Relaxed structures from a DFT study of COOH adsorbed on Ir(211) precovered with 9.1 CO per nm²

They can include metastable forms and reference structures, such as a clean host or a free molecule. Learned potentials proposed many of the starting structures, and made any amorphous part.

A slab (C11HIr72O12), relaxed in rev-vdW-DF2 with the first 36 atoms held:
96
Lattice="10.5678 0 0 -2.1136 10.3543 0 0 0 25" pbc="T T F"
Ir 9.511 0.863 6
Ir 7.397 2.589 6
Ir 5.284 4.314 6
Ir 3.17 6.04 6
Ir 1.057 7.766 6
Ir -1.057 9.492 6
Ir 3.523 0 6.788
Ir 1.409 1.726 6.788
Ir -0.705 3.451 6.788
Ir 7.75 5.177 6.788
Ir 5.636 6.903 6.788
Ir 3.523 8.629 6.788
Ir 5.988 0.863 7.575
Ir 3.875 2.589 7.575
Ir 1.761 4.314 7.575
Ir -0.352 6.04 7.575
Ir 8.102 7.766 7.575
Ir 5.988 9.492 7.575
Ir 0 0 8.363
Ir 8.454 1.726 8.363
Ir 6.341 3.451 8.363
Ir 4.227 5.177 8.363
Ir 2.114 6.903 8.363
Ir 0 8.629 8.363
Ir 2.466 0.863 9.151
Ir 0.352 2.589 9.151
Ir 8.806 4.314 9.151
Ir 6.693 6.04 9.151
Ir 4.579 7.766 9.151
Ir 2.466 9.492 9.151
Ir 7.045 0 9.938
Ir 4.932 1.726 9.938
Ir 2.818 3.451 9.938
Ir 0.705 5.177 9.938
Ir -1.409 6.903 9.938
Ir 7.045 8.629 9.938
Ir 9.509 0.85 10.7
Ir 7.385 2.579 10.702
Ir 5.278 4.309 10.704
Ir 3.17 6.034 10.707
Ir 1.048 7.76 10.709
Ir -1.062 9.488 10.711
Ir 1.399 1.718 11.512
Ir 9.857 3.437 11.477
Ir 7.746 5.165 11.51
Ir 5.631 6.889 11.508
Ir 3.514 8.616 11.507
Ir 1.397 10.344 11.509
Ir 5.976 0.858 12.298
Ir 3.863 2.58 12.304
Ir 1.763 4.306 12.291
Ir -0.357 6.04 12.292
Ir 8.09 7.763 12.304
Ir 5.982 9.48 12.299
Ir 8.446 1.721 13.033
Ir 6.339 3.437 13.049
Ir 2.117 6.905 13.032
Ir 10.553 0.001 13.055
Ir 4.222 5.163 13.052
Ir -0.012 8.623 13.053
Ir 8.816 4.293 13.797
Ir 0.28 2.6 13.903
Ir 2.395 0.829 13.975
Ir 6.667 5.963 13.986
Ir 4.549 7.721 13.961
Ir 2.438 9.454 13.961
Ir 7.105 0.072 14.593
Ir 4.945 1.759 14.596
Ir 2.802 3.454 14.613
Ir 0.782 5.273 14.585
Ir 9.159 6.886 14.607
Ir 7.075 8.659 14.603
C 1.903 0.328 15.69
C 9.92 2.711 15.681
C 6.437 5.271 15.688
C 4.327 7.245 15.738
O 8.875 3.434 15.771
C 2.168 9.11 15.761
C 1.147 5.757 16.343
C 7.451 0.515 16.36
C 7.28 8.83 16.445
C 5.042 1.924 16.45
C 2.696 3.446 16.471
C 9.114 6.696 16.459
O 1.63 -0.001 16.76
O -0.236 2.086 16.769
O 6.336 4.832 16.751
O 4.23 6.961 16.853
O 2.034 8.945 16.896
O 7.725 0.858 17.434
O 1.407 6.097 17.418
H 9.689 2.24 17.503
O 5.111 2.018 17.6
O 2.599 3.418 17.622
O 9.052 6.53 17.602
O 7.41 8.959 17.587

A slab (C11HIr72O12), relaxed in rev-vdW-DF2 with the first 36 atoms held:
96
Lattice="10.5678 0 0 -2.1136 10.3543 0 0 0 25" pbc="T T F"
Ir 9.511 0.863 6
Ir 7.397 2.589 6
Ir 5.284 4.314 6
Ir 3.17 6.04 6
Ir 1.057 7.766 6
Ir -1.057 9.492 6
Ir 3.523 0 6.788
Ir 1.409 1.726 6.788
Ir -0.705 3.451 6.788
Ir 7.75 5.177 6.788
Ir 5.636 6.903 6.788
Ir 3.523 8.629 6.788
Ir 5.988 0.863 7.575
Ir 3.875 2.589 7.575
Ir 1.761 4.314 7.575
Ir -0.352 6.04 7.575
Ir 8.102 7.766 7.575
Ir 5.988 9.492 7.575
Ir 0 0 8.363
Ir 8.454 1.726 8.363
Ir 6.341 3.451 8.363
Ir 4.227 5.177 8.363
Ir 2.114 6.903 8.363
Ir 0 8.629 8.363
Ir 2.466 0.863 9.151
Ir 0.352 2.589 9.151
Ir 8.806 4.314 9.151
Ir 6.693 6.04 9.151
Ir 4.579 7.766 9.151
Ir 2.466 9.492 9.151
Ir 7.045 0 9.938
Ir 4.932 1.726 9.938
Ir 2.818 3.451 9.938
Ir 0.705 5.177 9.938
Ir -1.409 6.903 9.938
Ir 7.045 8.629 9.938
Ir 9.515 0.851 10.699
Ir 7.379 2.571 10.704
Ir 5.28 4.31 10.702
Ir 3.171 6.031 10.696
Ir 1.041 7.751 10.706
Ir -1.069 9.484 10.709
Ir 1.399 1.708 11.517
Ir 9.855 3.443 11.478
Ir 7.749 5.165 11.52
Ir 5.631 6.895 11.512
Ir 3.516 8.616 11.475
Ir 1.38 10.338 11.502
Ir 5.997 0.858 12.291
Ir 3.87 2.593 12.293
Ir 1.768 4.293 12.288
Ir -0.349 6.032 12.299
Ir 8.097 7.76 12.303
Ir 6 9.475 12.297
Ir 8.451 1.717 13.032
Ir 6.346 3.441 13.042
Ir 4.209 5.176 13.037
Ir 2.115 6.914 13.043
Ir -2.113 10.352 13.062
Ir 0.037 8.652 13.195
Ir 8.801 4.281 13.807
Ir 2.499 9.508 13.774
Ir 0.275 2.574 13.913
Ir 2.437 0.869 13.991
Ir 6.619 5.958 13.967
Ir 4.507 7.734 13.986
Ir 7.066 0.017 14.587
Ir 4.97 1.748 14.585
Ir 2.845 3.504 14.599
Ir 0.746 5.189 14.57
Ir 7.082 8.678 14.605
Ir 9.131 6.84 14.727
C 0.089 8.139 15.142
C 9.849 2.601 15.658
C 6.202 5.358 15.665
C 4.009 7.416 15.741
C 2.252 0.696 15.832
O 8.831 3.36 15.765
O 0.724 8.412 16.106
C 7.665 8.986 16.343
C 7.357 0.088 16.423
C 5.222 1.91 16.424
C 3.049 3.698 16.441
C 0.898 5.442 16.412
C 8.801 6.396 16.51
O -0.376 1.878 16.711
O 5.953 4.987 16.73
O 3.71 7.238 16.842
O 2.19 0.658 16.982
H 9.552 2.032 17.446
O 8.069 9.235 17.399
O 0.981 5.655 17.545
O 7.55 0.177 17.563
O 5.389 2.027 17.561
O 3.174 3.835 17.581
O 8.599 6.132 17.613

A slab (C11HIr72O12), relaxed in rev-vdW-DF2 with the first 36 atoms held:
96
Lattice="10.5678 0 0 -2.1136 10.3543 0 0 0 25" pbc="T T F"
Ir 9.511 0.863 6
Ir 7.397 2.589 6
Ir 5.284 4.314 6
Ir 3.17 6.04 6
Ir 1.057 7.766 6
Ir -1.057 9.492 6
Ir 3.523 0 6.788
Ir 1.409 1.726 6.788
Ir -0.705 3.451 6.788
Ir 7.75 5.177 6.788
Ir 5.636 6.903 6.788
Ir 3.523 8.629 6.788
Ir 5.988 0.863 7.575
Ir 3.875 2.589 7.575
Ir 1.761 4.314 7.575
Ir -0.352 6.04 7.575
Ir 8.102 7.766 7.575
Ir 5.988 9.492 7.575
Ir 0 0 8.363
Ir 8.454 1.726 8.363
Ir 6.341 3.451 8.363
Ir 4.227 5.177 8.363
Ir 2.114 6.903 8.363
Ir 0 8.629 8.363
Ir 2.466 0.863 9.151
Ir 0.352 2.589 9.151
Ir 8.806 4.314 9.151
Ir 6.693 6.04 9.151
Ir 4.579 7.766 9.151
Ir 2.466 9.492 9.151
Ir 7.045 0 9.938
Ir 4.932 1.726 9.938
Ir 2.818 3.451 9.938
Ir 0.705 5.177 9.938
Ir -1.409 6.903 9.938
Ir 7.045 8.629 9.938
Ir 9.504 0.849 10.702
Ir 7.385 2.584 10.7
Ir 5.282 4.308 10.711
Ir 3.167 6.031 10.709
Ir 1.051 7.764 10.707
Ir -1.061 9.485 10.705
Ir 1.398 1.72 11.51
Ir 9.851 3.442 11.477
Ir 7.744 5.166 11.512
Ir 5.629 6.888 11.509
Ir 3.512 8.617 11.507
Ir 1.397 10.346 11.508
Ir 5.979 0.854 12.299
Ir 3.875 2.576 12.304
Ir 1.763 4.31 12.291
Ir -0.361 6.04 12.291
Ir 8.097 7.752 12.304
Ir 5.986 9.479 12.298
Ir 8.451 1.717 13.033
Ir 2.115 6.906 13.031
Ir 8.44 10.35 13.049
Ir 6.345 3.437 13.055
Ir 4.225 5.164 13.053
Ir -0.013 8.621 13.052
Ir 0.33 2.593 13.797
Ir 8.832 4.247 13.903
Ir 2.395 0.821 13.987
Ir 6.675 5.963 13.975
Ir 4.548 7.73 13.96
Ir 2.429 9.452 13.961
Ir 7.105 0.073 14.594
Ir 4.957 1.761 14.603
Ir 2.801 3.446 14.607
Ir 0.783 5.271 14.585
Ir -1.401 6.89 14.612
Ir 7.073 8.646 14.597
C 1.757 0.45 15.685
C 9.131 3.365 15.682
C 6.287 5.385 15.692
C 2.004 9.137 15.737
O 10.046 2.482 15.771
C 4.262 7.394 15.76
C 1.192 5.715 16.345
C 7.48 0.507 16.356
C 5.091 1.998 16.445
C 2.624 3.352 16.459
C -1.372 6.802 16.471
C 7.196 8.757 16.453
O 1.342 0.256 16.744
O 8.443 3.649 16.773
O 6.022 5.054 16.764
O 4.125 7.227 16.893
O 1.744 8.982 16.851
O 7.769 0.848 17.428
O 1.475 6.031 17.42
H 8.723 3.052 17.507
O 5.196 2.154 17.586
O 2.473 3.248 17.6
O -1.368 6.714 17.623
O 7.257 8.828 17.605

A slab (C10Ir72O10), relaxed in rev-vdW-DF2 with the first 36 atoms held:
92
Lattice="10.5678 0 0 -2.1136 10.3543 0 0 0 25" pbc="T T F"
Ir 9.511 0.863 6
Ir 7.397 2.589 6
Ir 5.284 4.314 6
Ir 3.17 6.04 6
Ir 1.057 7.766 6
Ir -1.057 9.492 6
Ir 3.523 0 6.788
Ir 1.409 1.726 6.788
Ir -0.705 3.451 6.788
Ir 7.75 5.177 6.788
Ir 5.636 6.903 6.788
Ir 3.523 8.629 6.788
Ir 5.988 0.863 7.575
Ir 3.875 2.589 7.575
Ir 1.761 4.314 7.575
Ir -0.352 6.04 7.575
Ir 8.102 7.766 7.575
Ir 5.988 9.492 7.575
Ir 0 0 8.363
Ir 8.454 1.726 8.363
Ir 6.341 3.451 8.363
Ir 4.227 5.177 8.363
Ir 2.114 6.903 8.363
Ir 0 8.629 8.363
Ir 2.466 0.863 9.151
Ir 0.352 2.589 9.151
Ir 8.806 4.314 9.151
Ir 6.693 6.04 9.151
Ir 4.579 7.766 9.151
Ir 2.466 9.492 9.151
Ir 7.045 0 9.938
Ir 4.932 1.726 9.938
Ir 2.818 3.451 9.938
Ir 0.705 5.177 9.938
Ir -1.409 6.903 9.938
Ir 7.045 8.629 9.938
Ir 9.504 0.847 10.7
Ir 7.383 2.578 10.7
Ir 5.275 4.309 10.709
Ir 3.161 6.028 10.715
Ir 1.047 7.754 10.715
Ir -1.06 9.481 10.709
Ir 1.409 1.707 11.474
Ir 9.858 3.445 11.459
Ir 7.732 5.174 11.474
Ir 5.629 6.889 11.517
Ir 3.512 8.616 11.506
Ir 1.397 10.344 11.517
Ir 5.982 0.855 12.297
Ir 3.869 2.58 12.302
Ir 1.773 4.317 12.295
Ir -0.352 6.052 12.295
Ir 8.095 7.758 12.302
Ir 5.982 9.483 12.297
Ir 10.549 0.009 13.074
Ir 8.466 1.741 13.075
Ir 6.354 3.435 13.074
Ir 4.226 5.163 13.051
Ir 2.106 6.893 13.063
Ir -0.013 8.625 13.051
Ir 0.314 2.577 13.751
Ir 8.803 4.274 13.751
Ir 2.386 0.84 13.984
Ir 6.686 5.957 13.984
Ir 4.552 7.723 13.958
Ir 2.43 9.456 13.958
Ir 7.124 0.096 14.602
Ir 4.935 1.741 14.6
Ir 2.832 3.495 14.593
Ir 0.629 5.084 14.624
Ir -1.369 6.926 14.593
Ir 7.06 8.634 14.6
C 1.772 0.583 15.715
C 6.56 5.305 15.716
C 4.256 7.251 15.726
C 2.027 9.072 15.727
C 7.735 0.846 16.19
C 3.079 3.883 16.4
C 0.338 4.73 16.43
C -1.037 7.25 16.399
C 5.013 1.748 16.463
C 7.049 8.712 16.463
O 1.383 0.446 16.794
O 6.505 4.897 16.795
O 4.11 6.968 16.836
O 1.78 8.873 16.836
O 8.181 1.393 17.105
O 3.254 4.157 17.509
O 0.117 4.461 17.531
O -0.803 7.48 17.507
O 5.055 1.731 17.618
O 7.022 8.75 17.618
